Calculated properties

At the r²SCAN-D4//ωB97X-D3(BJ) level, the gas-phase DEA pathway from RuH(PF$_{3}$)$_{3}$ to the fragment anion PF$_{3}$⁻ and its neutral counterpart RuH(PF$_{3}$)$_{2}$ (remark: not checked against measurements) shows a thermochemical threshold energy at 0 K of 1.96 eV. At the optB88-vdW//r²SCAN+rVV10 level, HfI4 adsorbed on a full inhibitor layer of ethanol (bound by EtOH + OH* → C2H5O* + H2O; 5.9 per nm²) on amorphous HfO2 with 6.7 OH per nm² (1.19 nm² cell) (remark: not checked against measurements; one patch of a glass that a learned potential made) shows a molecular adsorption energy (negative if bound) of -0.91 eV.